Relaxed structures from a DFT study of Cl on C's site at the C core of the Frank partial of vacancy type in SiC (P63mc)

They can include metastable forms and reference structures, such as a clean host or a free molecule. Learned potentials proposed many of the starting structures, and made any amorphous part.

The defect in the dipole's cell (C359ClSi360, charge +1), relaxed in r2SCAN:
720
Lattice="15.9459 -19.0004 0.0069 16.0182 19.0004 0.1043 0 0 12.3107" pbc="T T T"
Si 19.475 -8.432 0.048
C 14.203 -6.497 0.046
C 21.253 -8.989 0.052
C 19.483 -6.544 0.071
Si 15.991 -5.937 0.065
Si 21.239 -5.864 0.074
C 16.037 -4.063 0.101
C 21.255 -3.997 0.094
Si 12.585 -3.379 0.082
Si 17.804 -3.44 0.108
C 8.984 2.871 0.137
Si 21.247 3.988 0.146
C 10.686 5.613 0.122
Si 7.11 5.763 0.07
C 21.273 5.848 0.106
C 16.008 5.93 0.124
Si 12.455 6.382 0.122
Si 17.769 6.572 0.116
C 7.125 7.668 0.066
C 12.468 8.258 0.099
C 17.768 8.464 0.091
Si 10.659 8.689 0.089
Si 15.992 9.081 0.092
C 10.665 10.569 0.066
C 17.877 -1.566 0.15
C 12.75 -1.545 0.154
Si 16.144 -0.936 0.159
Si 21.362 -0.914 0.15
C 16.121 0.927 0.192
Si 14.391 1.553 0.205
Si 19.539 1.551 0.221
C 14.29 3.408 0.164
C 19.489 3.42 0.156
Si 10.715 3.759 0.164
Si 16.031 4.059 0.153
C 11.018 0.903 0.305
C 21.274 0.915 0.303
Si 9.149 1.032 0.435
C 4.488 -0.331 1.345
Si 6.407 0.359 1.272
C 25.257 0.46 1.346
C 8.037 -3.361 1.41
C 2.637 -2.895 1.445
Si 4.468 -2.275 1.42
Si 0.784 0.325 1.425
C 16.776 -16.752 1.471
C 18.614 -14.194 1.522
C 13.232 -14.042 1.5
Si 15.031 -13.493 1.513
C 15.043 -11.574 1.542
C 9.73 -11.107 1.517
Si 13.289 -10.836 1.535
C 7.943 -8.4 1.5
Si 11.523 -8.178 1.537
C 6.154 -5.69 1.476
Si 7.95 -5.285 1.46
Si 24.23 -1.104 1.539
C 30.889 -0.306 1.537
Si 27.184 0.529 1.479
C 6.271 2.386 1.486
Si 2.656 2.882 1.473
Si 20.401 -13.503 1.551
C 20.399 -11.575 1.576
Si 18.607 -10.993 1.563
C 18.599 -9.093 1.581
C 13.272 -8.942 1.553
C 23.925 -8.738 1.602
Si 16.833 -8.46 1.576
Si 22.119 -8.3 1.597
C 16.848 -6.569 1.602
C 22.119 -6.432 1.61
C 11.532 -6.294 1.553
Si 13.351 -5.853 1.589
Si 18.616 -5.938 1.613
Si 23.868 -5.708 1.601
C 18.65 -4.064 1.641
C 13.407 -3.992 1.634
C 23.846 -3.888 1.598
Si 9.871 -3.434 1.564
Si 15.197 -3.426 1.647
Si 20.402 -3.404 1.641
Si 25.5 -2.975 1.592
C 29.111 -2.932 1.566
C 27.363 2.518 1.562
Si 29.185 3.022 1.575
Si 23.875 3.796 1.577
C 8.024 5.243 1.622
C 23.93 5.643 1.588
Si 25.752 5.994 1.6
Si 20.413 6.506 1.643
C 9.796 7.995 1.63
Si 7.98 8.386 1.608
C 15.124 8.424 1.635
C 20.416 8.388 1.621
Si 23.992 8.708 1.607
Si 13.331 8.949 1.632
Si 18.655 9.078 1.625
C 13.321 10.846 1.608
C 18.643 10.977 1.607
Si 11.512 11.304 1.603
Si 22.194 11.398 1.602
Si 16.859 11.637 1.604
C 11.498 13.218 1.59
C 16.845 13.559 1.583
Si 13.219 14.091 1.581
Si 18.642 14.182 1.577
Si 14.972 16.756 1.554
C 15.277 -1.558 1.698
C 20.493 -1.543 1.683
Cl 9.988 -1.361 1.734
Si 13.562 -0.912 1.72
Si 18.738 -0.937 1.693
Si 16.959 1.563 1.73
Si 8.017 3.331 1.656
C 11.67 3.323 1.712
C 16.892 3.437 1.695
C 22.089 3.358 1.69
Si 13.406 3.996 1.697
Si 18.641 4.056 1.69
C 13.37 5.844 1.665
C 18.638 5.93 1.658
Si 9.771 6.116 1.651
Si 15.125 6.54 1.659
C 13.555 0.921 1.756
C 18.693 0.927 1.75
Si 11.822 1.516 1.803
Si 22.167 1.513 1.881
C 8.285 0.487 2.037
C 7.199 -0.521 2.676
Si 24.477 1.273 2.832
Si 7.203 -2.503 2.908
Si 3.558 0.312 2.913
C 14.037 -16.694 3.005
Si 15.869 -16.099 3.015
C 15.912 -14.174 3.048
Si 12.381 -13.306 3.044
Si 8.846 -7.878 3.04
C 8.839 -5.974 3.022
Si 5.312 -4.943 3.01
C 5.363 -2.999 2.966
C 1.71 -0.322 2.956
C 28.057 -0.271 3.04
C 3.569 2.245 3.01
Si 5.373 2.945 3.031
Si 17.711 -13.555 3.065
C 17.718 -11.634 3.095
C 12.384 -11.391 3.069
Si 15.944 -10.974 3.087
Si 21.262 -10.875 3.125
Si 10.637 -10.585 3.06
C 15.939 -9.077 3.108
C 21.252 -8.988 3.131
C 10.604 -8.692 3.071
Si 14.184 -8.379 3.1
Si 19.475 -8.432 3.126
Si 24.8 -8.034 3.142
C 14.203 -6.497 3.126
C 19.483 -6.544 3.148
C 24.802 -6.165 3.139
Si 15.991 -5.937 3.144
Si 10.679 -5.652 3.118
Si 26.524 -5.265 3.135
Si 22.995 -3.315 3.136
C 26.495 -3.336 3.128
Si 28.159 -2.332 3.1
C 23.157 -1.419 3.11
Si 29.958 0.354 3.073
C 24.695 3.091 3.094
Si 26.542 3.32 3.111
C 5.373 4.901 3.091
C 26.599 5.242 3.135
Si 23.072 6.323 3.139
C 7.125 7.671 3.146
C 23.075 8.198 3.146
C 10.665 10.57 3.145
C 21.303 10.841 3.145
C 15.976 10.983 3.147
Si 14.176 11.557 3.143
Si 19.537 11.587 3.142
C 14.15 13.496 3.123
C 19.532 13.508 3.12
Si 15.93 14.191 3.118
C 15.904 16.118 3.096
Si 17.728 16.755 3.083
Si 21.239 -5.863 3.152
C 16.037 -4.063 3.18
C 21.255 -3.997 3.172
C 10.734 -3.781 3.166
Si 12.565 -3.368 3.183
Si 17.803 -3.44 3.186
C 17.876 -1.566 3.226
Si 16.142 -0.935 3.236
Si 21.362 -0.913 3.228
C 9.023 2.988 3.239
C 14.29 3.409 3.24
C 19.489 3.421 3.233
Si 10.735 3.8 3.242
Si 21.247 3.988 3.224
Si 16.032 4.059 3.23
C 10.699 5.641 3.198
Si 7.109 5.768 3.15
C 21.273 5.849 3.184
C 16.008 5.93 3.202
Si 12.461 6.393 3.199
Si 17.77 6.572 3.193
C 12.472 8.265 3.176
C 17.768 8.464 3.169
Si 10.66 8.691 3.167
Si 21.319 8.95 3.157
Si 15.992 9.081 3.169
C 12.695 -1.528 3.27
C 10.969 0.925 3.344
C 16.12 0.928 3.269
Si 14.388 1.554 3.283
Si 19.54 1.551 3.299
C 21.274 0.915 3.381
Si 9.117 1.152 3.456
Si 11.095 -0.795 3.579
Si 6.298 0.226 4.301
C 4.463 -0.359 4.438
C 25.257 0.46 4.423
Si 7.97 -5.239 4.545
C 8.007 -3.331 4.492
C 2.629 -2.903 4.521
Si 4.455 -2.303 4.495
Si 0.783 0.325 4.504
C 6.345 2.303 4.55
C 16.775 -16.752 4.55
C 18.614 -14.196 4.602
C 13.231 -14.042 4.578
Si 15.031 -13.493 4.591
Si 20.4 -13.503 4.633
C 15.043 -11.574 4.62
C 9.729 -11.107 4.595
Si 18.607 -10.993 4.642
Si 13.289 -10.835 4.613
C 13.272 -8.942 4.632
C 7.944 -8.396 4.58
Si 11.522 -8.177 4.622
C 11.536 -6.297 4.648
C 6.168 -5.678 4.554
C 29.111 -2.932 4.644
Si 24.231 -1.104 4.616
C 30.888 -0.307 4.616
Si 27.184 0.529 4.556
C 27.363 2.518 4.64
Si 2.655 2.88 4.552
Si 14.972 16.756 4.632
C 20.399 -11.576 4.658
C 18.599 -9.093 4.659
C 23.925 -8.738 4.681
Si 16.834 -8.46 4.654
Si 22.119 -8.3 4.674
C 16.849 -6.569 4.679
C 22.12 -6.432 4.688
Si 13.353 -5.851 4.671
Si 18.616 -5.937 4.69
Si 23.869 -5.708 4.679
C 18.651 -4.064 4.718
C 13.407 -3.995 4.715
C 23.846 -3.888 4.675
Si 15.195 -3.428 4.726
Si 20.402 -3.404 4.719
Si 9.813 -3.043 4.696
Si 25.5 -2.975 4.67
Si 29.185 3.022 4.653
Si 8.032 3.358 4.728
Si 23.875 3.796 4.654
C 8.017 5.257 4.712
C 23.93 5.642 4.666
C 13.371 5.846 4.742
C 18.638 5.931 4.736
Si 25.752 5.994 4.678
Si 9.772 6.118 4.73
Si 15.126 6.541 4.737
Si 20.413 6.506 4.721
C 9.796 7.996 4.711
Si 7.979 8.386 4.689
C 15.124 8.425 4.713
C 20.416 8.388 4.7
Si 23.992 8.712 4.686
Si 13.331 8.949 4.711
Si 18.654 9.078 4.703
C 13.321 10.846 4.687
C 18.642 10.976 4.684
Si 11.512 11.304 4.681
Si 22.201 11.409 4.68
Si 16.858 11.635 4.682
C 11.498 13.218 4.668
C 16.843 13.556 4.661
Si 13.219 14.091 4.659
Si 18.638 14.175 4.654
C 15.288 -1.561 4.774
C 20.493 -1.543 4.76
Si 13.58 -0.917 4.821
Si 18.737 -0.937 4.769
C 13.545 0.924 4.824
C 18.693 0.927 4.827
Si 16.959 1.564 4.807
C 11.678 3.332 4.784
C 16.892 3.438 4.773
C 22.089 3.358 4.767
Si 13.412 3.998 4.776
Si 18.64 4.056 4.768
C 9.919 -1.187 4.909
Si 11.805 1.529 4.884
Si 22.167 1.513 4.958
C 8.746 -0.053 5.11
C 7.271 -0.549 5.685
Si 24.477 1.272 5.909
C 5.347 -3.004 6.046
Si 7.175 -2.506 5.979
C 1.71 -0.324 6.036
Si 3.551 0.306 6.001
C 14.036 -16.694 6.083
Si 15.869 -16.099 6.093
C 15.911 -14.174 6.126
Si 17.71 -13.555 6.142
Si 12.38 -13.305 6.121
C 12.383 -11.391 6.147
Si 10.636 -10.584 6.138
C 10.6 -8.692 6.149
Si 8.849 -7.864 6.118
C 8.84 -5.961 6.097
Si 5.313 -4.948 6.086
C 28.057 -0.271 6.118
C 3.582 2.239 6.081
Si 5.401 2.915 6.104
C 17.717 -11.636 6.172
Si 15.944 -10.974 6.165
Si 21.261 -10.875 6.204
C 15.939 -9.077 6.185
C 21.253 -8.988 6.209
Si 14.185 -8.378 6.178
Si 19.475 -8.432 6.204
Si 24.8 -8.035 6.22
C 14.206 -6.497 6.204
C 19.484 -6.544 6.226
C 24.802 -6.165 6.217
Si 15.992 -5.937 6.222
Si 21.24 -5.863 6.229
Si 10.667 -5.592 6.174
Si 26.524 -5.265 6.213
C 21.256 -3.997 6.249
C 10.719 -3.72 6.217
Si 22.995 -3.315 6.213
C 26.494 -3.336 6.206
Si 28.159 -2.332 6.178
C 23.157 -1.419 6.187
Si 29.957 0.354 6.151
C 24.695 3.09 6.172
Si 26.541 3.319 6.189
C 5.379 4.88 6.163
C 26.599 5.242 6.212
Si 7.107 5.767 6.234
Si 23.072 6.324 6.216
C 7.124 7.67 6.229
C 23.075 8.199 6.223
C 17.768 8.464 6.247
Si 10.66 8.69 6.246
Si 21.32 8.953 6.234
Si 15.992 9.081 6.247
C 10.665 10.569 6.223
C 21.304 10.844 6.221
C 15.975 10.983 6.226
Si 14.176 11.556 6.222
Si 19.538 11.586 6.219
C 14.149 13.496 6.201
C 19.531 13.507 6.197
Si 15.93 14.19 6.196
C 15.904 16.117 6.174
Si 17.727 16.752 6.162
C 16.039 -4.064 6.257
Si 17.804 -3.44 6.263
Si 12.558 -3.349 6.257
C 17.878 -1.566 6.303
C 12.689 -1.518 6.339
Si 16.145 -0.935 6.316
Si 21.363 -0.913 6.305
C 16.117 0.929 6.343
C 8.986 2.876 6.286
C 14.291 3.41 6.318
C 19.489 3.421 6.311
Si 10.725 3.759 6.315
Si 21.247 3.988 6.302
Si 16.032 4.059 6.309
C 10.687 5.613 6.275
C 21.273 5.849 6.262
C 16.009 5.93 6.28
Si 12.457 6.382 6.277
Si 17.77 6.572 6.271
C 12.468 8.258 6.254
Si 10.98 -0.869 6.422
C 11.032 0.917 6.446
Si 14.383 1.555 6.358
Si 19.54 1.552 6.376
C 21.274 0.915 6.458
Si 9.206 1.033 6.549
Si 6.344 0.237 7.383
C 4.488 -0.355 7.505
C 25.256 0.46 7.501
C 16.779 -16.753 7.626
C 6.168 -5.677 7.632
Si 7.97 -5.232 7.616
C 8.002 -3.322 7.561
C 2.63 -2.901 7.601
Si 4.455 -2.303 7.575
Si 0.783 0.324 7.583
Si 27.184 0.529 7.634
C 6.345 2.29 7.64
Si 2.661 2.879 7.627
C 18.614 -14.198 7.678
C 13.23 -14.042 7.655
Si 15.029 -13.492 7.668
Si 20.402 -13.514 7.707
C 15.041 -11.573 7.697
C 20.4 -11.583 7.732
C 9.728 -11.109 7.672
Si 18.608 -10.996 7.718
Si 13.287 -10.833 7.69
C 18.601 -9.095 7.736
C 13.269 -8.938 7.707
Si 16.835 -8.462 7.731
C 7.945 -8.394 7.655
Si 11.518 -8.164 7.691
C 11.529 -6.278 7.707
Si 13.349 -5.846 7.742
Si 25.5 -2.975 7.748
C 29.111 -2.932 7.722
Si 24.23 -1.104 7.694
C 30.889 -0.306 7.694
C 27.362 2.518 7.718
Si 29.184 3.022 7.73
Si 23.875 3.796 7.732
C 23.93 5.642 7.743
C 11.498 13.217 7.745
C 16.844 13.557 7.739
Si 13.219 14.091 7.737
Si 18.64 14.175 7.732
Si 14.972 16.756 7.71
C 23.927 -8.74 7.759
Si 22.12 -8.3 7.752
C 16.852 -6.571 7.756
C 22.12 -6.433 7.765
Si 18.618 -5.938 7.767
Si 23.869 -5.708 7.756
C 18.653 -4.064 7.795
C 13.408 -3.993 7.786
C 23.846 -3.888 7.753
Si 15.194 -3.425 7.8
Si 20.403 -3.404 7.796
Si 9.816 -3.026 7.76
C 15.283 -1.558 7.848
C 20.495 -1.543 7.837
Si 18.741 -0.937 7.845
Si 8.029 3.315 7.799
C 22.089 3.357 7.845
Si 18.64 4.056 7.846
C 8.025 5.225 7.781
C 13.37 5.843 7.82
C 18.638 5.931 7.814
Si 25.751 5.994 7.755
Si 9.772 6.105 7.807
Si 15.125 6.54 7.815
Si 20.413 6.507 7.798
C 9.796 7.986 7.787
Si 7.981 8.383 7.767
C 15.123 8.424 7.791
C 20.416 8.389 7.777
Si 23.993 8.714 7.763
Si 13.329 8.946 7.788
Si 18.654 9.078 7.781
C 13.321 10.844 7.765
C 18.642 10.976 7.762
Si 11.512 11.303 7.759
Si 22.202 11.41 7.757
Si 16.859 11.635 7.76
Si 13.561 -0.916 7.872
C 13.562 0.924 7.907
C 18.693 0.927 7.903
Si 16.958 1.564 7.883
C 11.675 3.324 7.865
C 16.892 3.438 7.851
Si 13.407 3.996 7.853
C 9.942 -1.189 7.956
Si 11.824 1.514 7.959
Si 22.166 1.513 8.036
C 8.762 -0.07 8.202
C 7.284 -0.557 8.765
Si 24.477 1.273 8.987
C 5.35 -3.003 9.126
Si 7.179 -2.508 9.053
C 1.717 -0.323 9.112
Si 3.562 0.309 9.079
C 14.036 -16.693 9.159
Si 15.868 -16.099 9.169
C 15.91 -14.173 9.202
Si 17.709 -13.555 9.218
Si 12.38 -13.305 9.198
C 17.716 -11.635 9.248
C 12.383 -11.391 9.224
Si 15.944 -10.974 9.241
Si 10.636 -10.585 9.212
C 10.6 -8.693 9.22
Si 8.848 -7.864 9.193
C 8.84 -5.96 9.172
Si 10.668 -5.594 9.239
Si 5.313 -4.948 9.163
C 28.056 -0.271 9.195
Si 29.957 0.354 9.229
C 3.582 2.24 9.159
Si 5.398 2.914 9.19
C 24.695 3.09 9.249
C 5.379 4.878 9.239
Si 17.729 16.753 9.242
Si 21.263 -10.878 9.278
C 15.94 -9.078 9.262
C 21.255 -8.99 9.285
Si 14.186 -8.379 9.252
Si 19.476 -8.433 9.281
Si 24.801 -8.035 9.298
C 14.208 -6.499 9.275
C 19.485 -6.545 9.304
C 24.803 -6.165 9.294
Si 15.993 -5.938 9.296
Si 21.24 -5.864 9.307
Si 26.524 -5.265 9.291
C 16.042 -4.065 9.33
C 21.256 -3.997 9.327
C 10.723 -3.724 9.288
Si 12.562 -3.351 9.325
Si 17.806 -3.44 9.339
Si 22.995 -3.315 9.292
C 26.494 -3.336 9.284
Si 28.159 -2.332 9.256
C 23.156 -1.419 9.266
Si 26.541 3.319 9.267
C 26.599 5.242 9.29
Si 7.112 5.754 9.307
C 21.273 5.848 9.339
Si 23.072 6.323 9.293
Si 17.769 6.572 9.349
C 7.126 7.66 9.302
C 23.074 8.198 9.299
C 12.468 8.256 9.332
C 17.768 8.464 9.324
Si 10.659 8.687 9.323
Si 21.32 8.952 9.311
Si 15.991 9.081 9.325
C 10.665 10.567 9.3
C 21.304 10.844 9.298
C 15.976 10.983 9.303
Si 14.176 11.556 9.299
Si 19.538 11.587 9.297
C 14.15 13.496 9.279
C 19.532 13.507 9.276
Si 15.93 14.19 9.274
C 15.905 16.118 9.252
C 17.884 -1.566 9.378
C 12.698 -1.521 9.41
Si 10.989 -0.872 9.433
Si 16.152 -0.935 9.382
Si 21.362 -0.914 9.383
C 16.123 0.928 9.423
Si 14.391 1.555 9.434
C 8.983 2.864 9.366
C 14.289 3.41 9.397
C 19.489 3.42 9.389
Si 10.723 3.753 9.391
Si 21.247 3.988 9.379
Si 16.031 4.059 9.386
C 10.686 5.608 9.354
C 16.008 5.93 9.357
Si 12.455 6.38 9.354
C 11.041 0.912 9.526
C 21.273 0.915 9.536
Si 19.538 1.551 9.454
Si 9.215 1.025 9.636
Si 6.342 0.233 10.477
C 8.01 -3.328 10.638
C 4.491 -0.354 10.585
C 25.257 0.46 10.579
C 16.775 -16.751 10.701
C 13.231 -14.041 10.733
Si 15.031 -13.493 10.746
C 9.729 -11.107 10.749
C 7.944 -8.398 10.73
C 6.169 -5.678 10.71
Si 7.972 -5.24 10.691
C 2.633 -2.899 10.68
Si 4.461 -2.3 10.656
Si 0.785 0.325 10.66
Si 27.184 0.529 10.712
C 6.339 2.298 10.729
Si 2.654 2.882 10.703
C 18.613 -14.194 10.752
Si 20.399 -13.502 10.779
C 15.043 -11.574 10.775
C 20.398 -11.575 10.805
Si 18.606 -10.993 10.794
Si 13.289 -10.836 10.767
C 18.599 -9.093 10.813
C 13.273 -8.943 10.784
C 23.926 -8.741 10.835
Si 16.834 -8.46 10.808
Si 22.12 -8.301 10.829
Si 11.523 -8.18 10.759
C 16.849 -6.569 10.834
C 22.12 -6.433 10.843
C 11.54 -6.303 10.764
Si 13.356 -5.855 10.812
Si 18.616 -5.938 10.845
Si 23.869 -5.708 10.834
C 23.845 -3.888 10.831
Si 9.824 -3.05 10.817
Si 25.5 -2.975 10.826
C 29.111 -2.932 10.8
Si 24.23 -1.104 10.772
C 30.889 -0.306 10.77
C 27.363 2.518 10.795
Si 29.185 3.022 10.808
Si 23.875 3.796 10.809
C 23.93 5.642 10.82
Si 25.752 5.994 10.833
Si 7.981 8.382 10.841
Si 23.992 8.711 10.838
C 13.321 10.844 10.842
C 18.642 10.976 10.839
Si 11.512 11.303 10.836
Si 22.201 11.409 10.834
Si 16.859 11.636 10.837
C 11.499 13.217 10.823
C 16.844 13.557 10.816
Si 13.22 14.091 10.814
Si 18.64 14.177 10.81
Si 14.973 16.756 10.788
C 18.65 -4.064 10.873
C 13.417 -4.001 10.853
Si 15.203 -3.43 10.872
Si 20.402 -3.404 10.874
C 15.306 -1.563 10.918
C 20.493 -1.543 10.916
Si 13.602 -0.918 10.916
Si 18.737 -0.937 10.925
Si 8.027 3.316 10.882
C 11.671 3.328 10.947
C 16.892 3.437 10.929
C 22.089 3.357 10.922
Si 13.408 3.997 10.932
Si 18.64 4.056 10.924
C 8.025 5.225 10.858
C 13.369 5.843 10.899
C 18.638 5.93 10.891
Si 9.771 6.105 10.885
Si 15.124 6.54 10.892
Si 20.413 6.506 10.876
C 9.797 7.986 10.864
C 15.123 8.424 10.868
C 20.416 8.388 10.853
Si 13.329 8.946 10.866
Si 18.654 9.077 10.858
C 9.947 -1.205 11.007
C 13.564 0.922 10.987
C 18.693 0.926 10.983
Si 11.826 1.527 11.029
Si 16.959 1.563 10.962
Si 22.166 1.513 11.114
C 8.767 -0.086 11.294
C 7.298 -0.576 11.838
Si 7.186 -2.509 12.127
Si 24.477 1.273 12.065
C 14.037 -16.693 12.237
Si 15.869 -16.099 12.247
C 8.841 -5.979 12.247
Si 5.311 -4.946 12.24
C 5.359 -3.002 12.207
C 1.712 -0.32 12.186
Si 3.562 0.315 12.161
C 3.569 2.249 12.23
C 15.911 -14.173 12.28
Si 17.711 -13.554 12.296
Si 12.381 -13.306 12.276
C 17.717 -11.634 12.326
C 12.384 -11.392 12.302
Si 15.944 -10.974 12.319
Si 10.638 -10.586 12.291
C 15.939 -9.077 12.34
C 10.605 -8.692 12.299
Si 14.184 -8.379 12.331
Si 8.846 -7.879 12.269
Si 10.684 -5.662 12.292
C 10.756 -3.8 12.32
Si 28.159 -2.332 12.333
C 23.156 -1.419 12.343
Si 11.155 -0.81 12.275
C 28.057 -0.271 12.273
Si 29.958 0.354 12.306
Si 5.368 2.951 12.266
C 24.695 3.09 12.327
Si 26.542 3.32 12.344
C 5.372 4.905 12.307
C 15.906 16.119 12.33
Si 17.73 16.757 12.321
Si 21.262 -10.876 12.355
Si 24.8 -8.035 12.375
C 24.802 -6.165 12.372
Si 26.524 -5.265 12.368
Si 22.994 -3.315 12.369
C 26.494 -3.336 12.361
C 26.599 5.242 12.368
Si 23.072 6.323 12.371
C 23.075 8.197 12.377
Si 21.319 8.95 12.387
C 21.303 10.841 12.374
C 15.976 10.984 12.381
Si 14.176 11.557 12.376
Si 19.537 11.587 12.374
C 14.15 13.497 12.356
C 19.531 13.508 12.353
Si 15.931 14.191 12.352
